DFT results

Compound & Symmetry & Method & net magnetic moment μ [μB/atom] \\
\hline
PuNiAs & P6_3/mmc & r2SCAN & 1.68 \\